Calculated properties

Task: estimate the r2SCAN+U result for ZnMn2MoO6 (space group R3).
Answer: largest local moment 4.12 Bohr magnetons, magnetic polarization J 0.00 T and magnetic energy difference ΔE = E_other − EFM (lowest-energy other order) -12.3 meV per magnetic atom

Q: What does DFT (r2SCAN) give for GdNiSn (space group F-43m)?
A: The density ρ is 8.36 g/cm³, the energy relative to competing phases is 70 meV atom⁻¹, the energy of cohesion is 4.56 eV atom⁻¹ and the DOS(EF) is 1.37 per eV per atom.

Task: estimate the r2SCAN+U+rVV10 result for VO2F (space group Cm, #8).
Answer: calculated band gap 2.52 eV

Q: What does r2SCAN with independent particles and HSE06's gap give for ordered Sc0.25Ga0.75N (space group Pm-3m, #221) (gap: HSE06, wavelength: 589, thickness: 500)?
A: The independent-particle electronic dielectric constant is 7.34.

Task: estimate the DFT-PBE result for vanadium tungsten boride (VWB3) (space group Cmcm, #63).
Answer: density ρ 9.91 g/cm³, energy of cohesion 7.09 eV atom⁻¹ and DOS(EF) 0.40 per eV per atom

Task: estimate the DFT (r2SCAN) result for intermetallic Sc2Re3Fe (space group P63/mmc, #194).
Answer: calculated band gap 0.00 eV

Q: What does the RPA on formation and cohesion (on PBEsol's orbitals) give for FeSi-type CoSi (remark: from ferromagnetic hcp Co)?
A: The RPA-calculated E_form is -0.49 eV atom⁻¹.
Measurements on it find a formation enthalpy of -24 kcal/mol (FeSi type).

Q: What does Slack's formula on r2SCAN's elastic constants give for La2Zr2O7 pyrochlore?
A: The Slack-model lattice thermal conductivity κL at 300 K is 9.2 W/mK.
In experiments on La2Zr2O7 (Fd-3m), the thermal conductivity is 1.6 W/(m K) (pyrochlore, approximate).